DFT results

| Crystal | System | Theory | Remark | Result |
|---|---|---|---|---|
| Ge(100)-(2×1) surface with every surface dimer terminated by one H per atom | etch step (*Ge)2(*GeH)GeF + F(g) → (*Ge)(*GeH)GeF2 + *Ge• (F• breaking the Ge-Ge back bond), periodic surface cell, 1.28 nm² in area | r2SCAN+rVV10 | its electronic state is in doubt; the etchant has already bound at the start; the saddle may be that of another motion | germanium-fluorine distance in the transition-state geometry, for the bond that forms 2.22 Å; Ge-Ge distance at the transition state, a bond that the reaction breaks 2.59 Å; ω_imag at the TS, lower bound on its absolute value 124 cm-1 |
| (100) surface of Si0.5Ge0.5 in the 2×1 reconstruction with one H at each end of every dimer | etch step (*Ge)(*Si)GeF2 + HF(g) + H2O(g) → (*Ge)GeF3 + *SiH + H2O(g) (HF breaking the Ge-Si back bond, with H2O as the proton's relay; once the site has reacted with 1 HF), the Ge atom with initial neighbours F 1.75 Å, F 1.77 Å, Si 2.39 Å, Ge 2.43 Å, cleaving its 2.39 Å bond, 1.22 nm² slab cell | r2SCAN+rVV10 | one random arrangement of the alloy | Ge-F distance at the transition state (a bond that the reaction forms) 1.78 Å; O-H distance at the transition state (a bond that the reaction forms) 0.97 Å; Si-H distance at the transition state (a bond that the reaction forms) 1.82 Å; scissile F–H bond length in the transition structure 2.48 Å; scissile O–H bond length in the transition structure 1.24 Å; scissile Ge–Si bond length in the transition structure 2.99 Å |